DFT results

compound & symmetry & case & theory & work function φ [eV] \\
\hline
Ba3Ag2Sn2 & - & (001) film, about 8 Å thick (on the ordered crystal's own axes), with Pb for the outermost Sn & DFT-HSE06 & 2.8 \\
Ca$_3$Ir$_2$Zn$_3$ & Cmcm, orthorhombic & (001)-oriented surface, 7.4 Å slab & DFT-r2SCAN & 3.9 \\